At the ωB97X-D3(BJ) level, the gas-phase reaction MoO2Br2 + Si(OOH)(OSiH3)3 → MoO(OOSi(OSiH3)3)(OH)Br2 (second reactant: a molecular model of a hydroperoxide; surface modeled: silica) (remark: the new group bends back onto the metal, which a surface may not allow) shows a Mayer bond order of the new Mo-O bond in the product of 0.81.